First-principles data

According to r2SCAN+rVV10, the band of the umbrella of CH3 bonded to N (6 modes per cell) at the reacting site after the step O-H* + HfCp(NMe2)3 → O-Hf(NMe2)3* + CpH on low-cristobalite SiO2(101) (single-silanol coverage: 4.9 nm⁻²) (cell area 1.6 nm²) (remark: such values missed their lab check in r2SCAN+rVV10; the product may have lower forms) has a harmonic wavenumber (intensity-weighted mean) of 1437 cm-1 and a harmonic wavenumber with D in place of H of 1079 cm-1.